First-principles data

According to transition-state theory on ωB97M-V//r2SCAN+rVV10, the reaction HfCl4 → HfCl3* + Cl* at a full inhibitor layer of butyltrihydroxysilane (bound by Si(nBu)(OH)3 + OH* → SiC4H11O3* + H2O; 4.2 per nm²), less one molecule per cell, on amorphous HfO2 with 6.7 OH per nm² (1.19 nm² cell, gas at 10 Pa) (remark: not checked against measurements; from a constrained structure, not a true saddle; one patch of a glass that a learned potential made; the inhibitors move aside, over an unknown barrier; the reference layer relaxed to a lower form; the top may be a constrained point on the way into the layer; with estimated vibrations) has a log10 k_fwd (k_fwd in s⁻¹, adsorbed reactant) at 250 °C of 6.8.